We ran LDA on a freestanding sheet of ordered GaTe$_{0.5}$Se$_{0.5}$ (P6$_{3}$mc) (3-layer-thick film) and found that its directional harmonic mean hole mass ⟨1/m$_{h}$*⟩⁻¹ is 1.654 m₀.
We ran r²SCAN on Sc4AlAs3Se3 (Pmm2) (remark: doubtful) and found that its directional harmonic mean hole mass ⟨1/m$_{h}$*⟩⁻¹ is 1.543 m₀.
When a sheet of alpha-ZrNCl (Pmmn) (1 layer) is calculated with r2SCAN+D3(BJ), the directional harmonic mean hole mass ⟨1/m$_{h}$*⟩⁻¹ is 0.489 m₀.
We ran r²SCAN on CaZrO3 (R-3) (remark: doubtful) and found that its directional harmonic mean hole mass ⟨1/m$_{h}$*⟩⁻¹ is 2.512 m₀.